Calculated properties

1. rhombohedral RbSmTe2 in R-3m: self-consistent phonons (a learned potential corrected by PBEsol, on DFT's structure as the potential relaxed it when warm) lattice vibrational contribution to the free energy at 300 K within SCPH on a PBEsol-corrected potential -71.9 meV atom⁻¹, atomic volume at 300 K from SCPH with a PBEsol-corrected machine-learning potential 37.70 Å³/atom, lattice anharmonicity σ from SCPH at 300 K, structure optimised using a machine-learned force field with a PBEsol correction 0.26